compound, symmetry, system, method, remark, result
V3PdCu, I4mm, +3% biaxial strain in the (001) plane, PET-OMat-S (machine-learned potential), -, "energy relative to the unstrained cell 16.08 meV/atom; mean in-plane stress, positive in tension 6.301 GPa"
delafossite ScCuO2, R-3m, "(0001) biaxial strain, ε = +4.5%", TPSS, -, "energy relative to the unstrained cell 32.41 meV/atom; mean in-plane stress, positive in tension 8.674 GPa"
CaSb2RuO6, R3, under uniaxial strain of -1.5% in the [0001] direction, hybrid DFT (HSE06), doubtful, "energy relative to the unstrained cell 0.873 meV/atom; uniaxial stress, positive in tension -1.074 GPa"
Ba3In2As2P2, Cm, "(001) biaxial strain, ε = +0.75%", DFT (r2SCAN), -, "energy relative to the unstrained cell 0.703 meV/atom; mean in-plane stress, positive in tension 0.573 GPa"
IrAl2, Fm-3m, under uniaxial strain of +2% in the [111] direction, CHGNet 0.3.0 (machine-learned potential), -, "energy relative to the unstrained cell 0.439 meV/atom; uniaxial stress, positive in tension 0.549 GPa"
T′-lanthanum copper oxide, -, strained +3.6% in shear between [100] and [001], PET-MAD-S 1.6 (machine-learned potential), -, energy relative to the unstrained cell 2.659 meV/atom; shear stress 1.639 GPa
Zr3InN, Pm-3m, under uniaxial strain of -2% in the [001] direction, PET-OMat-S (machine-learned potential), -, "energy relative to the unstrained cell 1.667 meV/atom; uniaxial stress, positive in tension -1.543 GPa"
LaAg5Se4, C2/m, "(100) biaxial strain, ε = -0.8%", DFT-PBEsol, -, "energy relative to the unstrained cell 0.499 meV/atom; mean in-plane stress, positive in tension -0.408 GPa"
GaAl6Sb4As3, R3m, "(0001) biaxial strain, ε = +1.5%", PET-OMAD-S (machine-learned potential), -, "energy relative to the unstrained cell 4.275 meV/atom; mean in-plane stress, positive in tension 1.701 GPa"
Pb4SSe2Te, C2/m, -0.75% biaxial strain in the (001) plane, PET-OMAD-S (machine-learned potential), -, "energy relative to the unstrained cell 0.803 meV/atom; mean in-plane stress, positive in tension -0.585 GPa"
body-centered cubic vanadium metal, -, under uniaxial strain of +1.5% in the [111] direction, MEAM (force field), -, "energy relative to the unstrained cell 1.246 meV/atom; uniaxial stress, positive in tension 1.959 GPa"
CrSi (chromium monosilicide), P21/c, under uniaxial strain of -2% in the [100] direction, MACE-MPA-0 (machine-learned potential), -, "energy relative to the unstrained cell 3.208 meV/atom; uniaxial stress, positive in tension -4.118 GPa"
HfTaC2, R-3m, -2% biaxial strain in the (10-10) plane, DFT (r2SCAN), doubtful, energy relative to the unstrained cell 20.09 meV/atom
GaSc2N3, Cmcm, +3% biaxial strain in the (100) plane, PET-OMAD-S+D3(BJ) (machine-learned potential), -, "energy relative to the unstrained cell 17.57 meV/atom; mean in-plane stress, positive in tension 7.657 GPa"
InSb (indium monoantimonide), -, "(110) biaxial strain, ε = -1.6%", DFT (LDA), -, "energy relative to the unstrained cell 4.809 meV/atom; mean in-plane stress, positive in tension -1.418 GPa"
Bi3Se4, R-3m, under uniaxial strain of +1% in the [0001] direction, GFN1-xTB (tight binding), doubtful: it relaxed to a cell whose proportions differ from the given one's by over 8%, "energy relative to the unstrained cell 0.247 meV/atom; uniaxial stress, positive in tension 0.258 GPa"
NbS (niobium(II) sulfide), P-6m2, "(10-10) biaxial strain, ε = -2%", PET-MAD-S 1.6 (machine-learned potential), -, "energy relative to the unstrained cell 12.12 meV/atom; mean in-plane stress, positive in tension -6.200 GPa"
EuCuSF, P4/nmm, under uniaxial strain of +2% in the [001] direction, PET-OMat-S (machine-learned potential), -, "energy relative to the unstrained cell 1.412 meV/atom; uniaxial stress, positive in tension 1.395 GPa"
S (elemental sulfur), P3221, under uniaxial strain of +1.5% in the [0001] direction, PET-OMat-S+D3(BJ) (machine-learned potential), -, "energy relative to the unstrained cell 2.022 meV/atom; uniaxial stress, positive in tension 1.848 GPa"
ordered Mg2Sn0.5Si0.5O4, P3m1, under uniaxial strain of +2% in the [1-100] direction, PET-OMAD-S (machine-learned potential), -, "energy relative to the unstrained cell 0.644 meV/atom; uniaxial stress, positive in tension 0.555 GPa"
tetragonal InTe, I4/mcm, -2.4% biaxial strain in the (100) plane, DFT-PBEsol, -, "energy relative to the unstrained cell 7.027 meV/atom; mean in-plane stress, positive in tension -1.583 GPa"
InAu2Sb, P4/mmm, -0.5% uniaxial strain along [100], DFT (LDA), "doubtful: the k-mesh, or the interpolation on it, may be too coarse", "energy relative to the unstrained cell 0.057 meV/atom; uniaxial stress, positive in tension -0.050 GPa"
In3Ga4P3Sb4, R3m, under uniaxial strain of +2.25% in the [0001] direction, BEEF-vdW, -, "energy relative to the unstrained cell 3.766 meV/atom; uniaxial stress, positive in tension 1.826 GPa"
ordered Hf0.5Ti0.5GeO4, I-4, "(001) biaxial strain, ε = -0.8%", rSCAN, -, "energy relative to the unstrained cell 2.313 meV/atom; mean in-plane stress, positive in tension -4.394 GPa"